DFT results

B20 NiSi (space group P213), V substituting for Ni, 1 in 16 / DFT-PBEsol / substitution energy: -0.7 eV
ordered Hg₀.₆Zn₀.₄Te (space group R3m, rhombohedral) / DFT-HSE06 / calculated E_gap: 0.5 eV
cesium rubidium indium iodide (Cs₂RbInI₄) (space group P2/m, monoclinic), neutral rubidium-on-cesium antisite (site 2 of 2), 32-atom simulation cell, with respect to the elemental phases / DFT-r2SCAN / defect formation enthalpy ΔHf: 0.1 eV
sodium hexafluoroscandate (001) (space group P2₁/c, monoclinic), film thickness 16.2 Å / DFT (LDA) (remark: doubtful: it includes the strain energy of another functional's geometry) / specific surface energy: 0.5 J m-2
ThFe2Ge2 (space group I4/mmm), (101) surface, 11.3 Å film / DFT-PBEsol / calculated E_gap: 0.0 eV
Zr-Ni-Zn compound Zr₄NiZn₃ (space group P4/mmm, tetragonal) / SCAN+rVV10 (remark: doubtful: it includes the strain energy of another functional's geometry) / heat of formation: -0.4 eV per atom
ordered Hg₀.₅Zn₀.₅Se₀.₂₅Te₀.₇₅ (space group Pm, monoclinic) / r2SCAN+D3(BJ) / calculated HOMO-LUMO gap: 0.073 eV
Sr-Hg-Pb compound SrHgPb (space group Cmc2₁, orthorhombic), tantalum-for-strontium substitution, site fraction 1/8 / rev-vdW-DF2 / N(E) within ~0.4 eV of EF: 0.442 states/eV per atom
Ta4InPbC2 (space group Amm2) / DFT-PBEsol / volume: 16 Å³ per atom
Ba-Sr-Cu compound BaSr₂Cu (space group R-3m, rhombohedral), (11-20) facet, film thickness 4.3 Å / DFT-r2SCAN / N(E) within ~0.2 eV of EF: 1.427 states/eV per atom
Ti-Co-Al compound TiCoAl (space group P-62m, hexagonal) / PBEsol+DMFT / calculated E_gap: 0.0 eV
Bi4Ge3O12 (space group I-43d) / HSEsol / calculated widest gap in the density of states around EF: 4.877 eV / calculated HOMO-LUMO gap: 4.877 eV [lab value: band gap = 4.1 eV (eulytite, 298 K, approximate value)]
Ge2Si (space group P-3m1) / DFT-HSE06 / calculated E_gap: 0.9 eV
InAlTe3 (space group P21/c) / r2SCAN+D4 / volume: 34 Å³ per atom
yttrium nickel selenide (Y₅NiSe₄) (space group I4/m, tetragonal), (100) facet, film thickness 8.9 Å / DFT-r2SCAN / nearest-neighbor distance averaged over all atoms: 2.717 Å / film thickness measured between the outermost atomic centers: 8.448 Å / shortest interatomic contact: 2.595 Å
Pt-Al compound Pt₈Al, thin film exposing the (100) face, slab thickness ca. 8 Å, Miller indices {110} in the underlying cubic lattice, Pd substitution at the outermost Pt positions / DFT-PBEsol / E_vac − EF: 4.8 eV
Ag-Sn compound Ag₂Sn (space group I4/mmm, tetragonal), (100) facet, film thickness 3.6 Å / DFT-HSE06 / calculated E_gap: 0.0 eV
lithium niobate-type magnesium metatitanate, palladium-for-titanium substitution, site fraction 1/8 / DFT-HSE06 / unit-cell parameter a: 5.065 Å / length of lattice vector c: 13.67 Å / average of the 3 shortest interatomic distances from the doping site: 1.984 Å / change in average atomic volume: 0.001 %
tantalum oxide (Ta₂O₃) (space group R-3, rhombohedral) / DFT-PBEsol (remark: doubtful) / average electron effective mass: 1.33 m_e
Ca2Au3InGa4 (space group P-4m2) / PET-OMat-S (machine-learned potential) / bulk modulus K: 64 GPa
ordered WS₁.₅Te₀.₅, free-standing 2D crystal / DFT-r2SCAN (remark: doubtful) / CBM depth below vacuum: 4.4 eV
Ag₂HgGeS₃Te (010) (space group Cm, monoclinic), film thickness 12.0 Å / DFT-PBEsol / calculated E_gap: 0.8 eV
Hf₄Cr₂CN₅ (space group P-3m1, trigonal) / DFT-HSE06 / highest spin magnetic moment among all atomic sites: 2.842 μ_B
BaCu2GaS4 (space group I-42m) / PET-OMAD-S (machine-learned potential) / heat of formation: -0.9 eV per atom
Ca4Ag2InGa (space group R-3m), (11-20) surface, 5.2 Å film / DFT-HSE06 (remark: doubtful: it includes the strain energy of another functional's geometry) / specific surface energy: 0.6 J m-2
silver indium tin antimonide (Ag₁₀In₃SnSb₂) (space group Pm, monoclinic), neutral silver monovacancy (site 1 of 10), 32-atom simulation cell, with respect to the elemental phases / DFT-PBEsol / defect formation enthalpy ΔHf: 0.5 eV
ilmenite-type nickel titanium oxide / BLYP (remark: not the ground state) / highest spin magnetic moment among all atomic sites: 1.513 μ_B [lab value: ordered moment = 2.2 μB (trigonal, for Ni, 4.2 K)]
V-Pd-Ag compound VPd₂Ag (space group P4/mmm, tetragonal), copper-for-palladium substitution, site fraction 1/16 / DFT-PBEsol / substitution energy: 0.6 eV
Bi₂STeI₂, free-standing 2D crystal / r2SCAN+D4 / calculated widest gap in the density of states around EF: 1.721 eV / calculated HOMO-LUMO gap: 1.721 eV
CrSnO2 (space group R-3m), S substituting for O, 1 in 14 / DFT-PBEsol / substitution energy: 2.8 eV
Ti-Nb-Mo-Zn compound TiNbMoZn (space group P4mm, tetragonal), (110) facet, film thickness 9.2 Å / DFT-r2SCAN / specific surface energy: 2.2 J m-2
hafnium niobium carbide (Hf₆NbC₇) (space group R-3m, rhombohedral), neutral nitrogen interstitial, 42-atom simulation cell / TM / N(E) within ~0.4 eV of EF: 0.231 states/eV per atom